GGA-PBEsol predicts that InGaAsP (Cm) (-3% biaxial strain in the (010) plane, other dimensions held) has an average electron effective mass of 0.07 mₑ.